First-principles data

rhombohedral As₃P(101̄1) surface (space group R3̄m, rhombohedral), 10.8 Å film by LDA (remark: doubtful: it includes the strain energy of another functional's geometry) → surface energy γ 0.41 J m⁻²